In experiments on SiC (R3m), the highest zone-centre phonon is 965 cm⁻¹ (15R, Raman). With Tersoff (force field), we obtain for 15R-SiC (R3m) (remark: without LO-TO splitting) a highest Γ-point phonon frequency of 974 cm^-1.

Calculations on RhPt5 (C2/m, no. 12) with r2SCAN meta-GGA yield a cell parameter a of 12.08 Å, a b of 2.770 Å, a cell parameter along the c axis of 5.541 Å, a mass density of 19.85 g cm⁻³, an average nearest-neighbor distance ⟨dNN⟩ of 2.745 Å and a ∠(a, c) of the conventional cell of 103.3 deg.

Calculations on CuIn2PSe2 (I-4m2, no. 119) (pressurized to 2 GPa) with DFT (PBEsol) (remark: without LO-TO splitting) yield a highest Γ-point phonon frequency of 323 cm^-1.

With r²SCAN+D3(BJ), we obtain for ZrTi2Se6 (R-3) a mass density of 5.283 g cm⁻³, an average nearest-neighbor distance ⟨dNN⟩ of 2.573 Å, a cell parameter a of 6.283 Å, a cell parameter along the c axis of 18.23 Å and a mean bond length between the Zr site and its 6 nearest neighbours of 2.663 Å.

Calculations on Fe3Ni3Sb2As (P-6, no. 174) with PBEsol+DMFT (remark: not the ground state) yield a long-time d-shell moment in the paramagnet (maximum over sites) of 2.101 μ_B and a maximum instantaneous local moment of a d shell of 2.491 μ_B.

Calculations on Sr2GeO4 (Ama2, no. 40) (-2% (010) biaxial strain) with HSE06 hybrid DFT yield a calculated min. direct gap of 4.924 eV.

Calculations on delta-Pd2Al3 (+1% (11-20) biaxial strain) with HSE06 hybrid DFT yield a volume of 16 A^3/atom.

Calculations on Li3PTe4 (I-43m, no. 217) with r2SCAN meta-GGA yield a mass density of 4.355 g cm⁻³, an average nearest-neighbor distance ⟨dNN⟩ of 2.700 Å, a cell parameter a of 7.541 Å and a mean bond length between the Li site and its 4 nearest neighbours of 3.092 Å.